compound; symmetry; case; functional; remark; calculated band gap [eV]
AlO₆Sr₂Ta; P4/mmm; +0.5% strain applied along the [100] axis; HSE06@PBE; -; 3.02
LaLuO₈Ta₂; P2; -; mBJ; -; 5.09
FeSbTe₄; P2/m; -; rev-vdW-DF2; -; 0.00
tetragonal perovskite O₃PbTi; -; (100) biaxial strain, ε = -1.2%; GW (G0W0 from PBE); doubtful: the step to a band edge, which was taken from another method's bands, may not hold here; 3.54
orthorhombic N₂SiZn; -; (001) biaxial strain, ε = +1%; r2SCAN meta-GGA; -; 3.73
CdMg₃Te₈Zn₄; Pm; -; mBJ; -; 2.31
YInAlN3; Imm2; at 4 GPa; HSE06@PBE; -; 2.57
Cl₄Zr; P2/c; -; HSE06 hybrid DFT; -; 4.84